When Fe₉Co₇ (space group Pm3̄m) is calculated with phonons alone in PBEsol, with the spins held in order, at 300 K, the electron MFP for e-ph scattering ℓe-ph(300 K) is 58.5 nm and the electron-phonon resistivity ρe-ph at T = 300 K is 2.39 μΩ cm.

Experiment gives Co2MnSi (Fm-3m) a resistivity of 21.7 μΩ cm (full-Heusler, 300 K, given as conductivity). When Heusler Co₂MnSi (space group Fm3̄m) is calculated with phonons alone in PBEsol, with the spins held in order, at 300 K, the electron MFP for e-ph scattering ℓe-ph(300 K) is 12.8 nm and the electron-phonon resistivity ρe-ph at T = 300 K is 10.57 μΩ cm.

When Mn₂RhSn₃ (space group Cmmm) is calculated with phonons alone in PBEsol, with the spins held in order, at 300 K, the electron MFP for e-ph scattering ℓe-ph(300 K) is 4.5 nm and the electron-phonon resistivity ρe-ph at T = 300 K is 53.51 μΩ cm.

We ran phonons alone in PBEsol, with the spins held in order, at 300 K on FeIr₂ (space group Cmmm) and found that its electron MFP for e-ph scattering ℓe-ph(300 K) is 2.5 nm and its electron-phonon resistivity ρe-ph at T = 300 K is 42.93 μΩ cm.

When Fe₈Rh (space group I4/mmm) is calculated with phonons alone in PBEsol, with the spins held in order, at 300 K, the electron MFP for e-ph scattering ℓe-ph(300 K) is 8.6 nm and the electron-phonon resistivity ρe-ph at T = 300 K is 9.39 μΩ cm.

We ran phonons alone in PBEsol, with the spins held in order, at 300 K on ScMn₄Ga₄Al₄ (space group I4/mmm) and found that its electron MFP for e-ph scattering ℓe-ph(300 K) is 4.6 nm and its electron-phonon resistivity ρe-ph at T = 300 K is 45.58 μΩ cm.

We ran phonons alone in PBEsol, with the spins held in order, at 300 K on MnGa2 (space group P4/mmm) and found that its electron MFP for e-ph scattering ℓe-ph(300 K) is 5.4 nm and its electron-phonon resistivity ρe-ph at T = 300 K is 27.57 μΩ cm.

When D03 Fe₃Si is calculated with phonons alone in PBEsol, with the spins held in order, at 300 K, the electron MFP for e-ph scattering ℓe-ph(300 K) is 4.9 nm.

When MnPt₇Ge₂ (space group I4/mmm) is calculated with phonons alone in PBEsol, with the spins held in order, at 300 K, the electron MFP for e-ph scattering ℓe-ph(300 K) is 8.4 nm and the electron-phonon resistivity ρe-ph at T = 300 K is 25.94 μΩ cm.

We ran phonons alone in PBEsol, with the spins held in order, at 300 K on Mn₃Pd₅ (space group P4/mmm) and found that its electron MFP for e-ph scattering ℓe-ph(300 K) is 19.5 nm and its electron-phonon resistivity ρe-ph at T = 300 K is 10.99 μΩ cm.

We ran phonons alone in PBEsol, with the spins held in order, at 300 K on Fe₃Ir₅ (space group Cmmm) and found that its electron MFP for e-ph scattering ℓe-ph(300 K) is 2.3 nm and its electron-phonon resistivity ρe-ph at T = 300 K is 46.46 μΩ cm.

We ran phonons alone in PBEsol, with the spins held in order, at 300 K on MnFe₁₄Al (space group Cmmm) (remark: relaxed again to a volume 8% smaller than its try's) and found that its electron MFP for e-ph scattering ℓe-ph(300 K) is 4.0 nm and its electron-phonon resistivity ρe-ph at T = 300 K is 33.95 μΩ cm.

When MnB₄ (space group Pnnm) is calculated with phonons alone in PBEsol, with the spins held in order, at 300 K, the electron MFP for e-ph scattering ℓe-ph(300 K) is 11.6 nm and the electron-phonon resistivity ρe-ph at T = 300 K is 35.84 μΩ cm.

When Fe3Al (Fm-3m) is measured, the resistivity is 80 μΩ cm. We ran phonons alone in PBEsol, with the spins held in order, at 300 K on L12 Fe3Al (space group Pm-3m) and found that its electron MFP for e-ph scattering ℓe-ph(300 K) is 11.4 nm and its electron-phonon resistivity ρe-ph at T = 300 K is 19.47 μΩ cm.

When Fe3B4 (space group Immm) is calculated with phonons alone in PBEsol, with the spins held in order, at 300 K, the electron MFP for e-ph scattering ℓe-ph(300 K) is 4.2 nm and the electron-phonon resistivity ρe-ph at T = 300 K is 41.95 μΩ cm.

We ran phonons alone in PBEsol, with the spins held in order, at 300 K on Fe5Ge2 (space group C2/m) and found that its electron MFP for e-ph scattering ℓe-ph(300 K) is 5.3 nm and its electron-phonon resistivity ρe-ph at T = 300 K is 28.57 μΩ cm.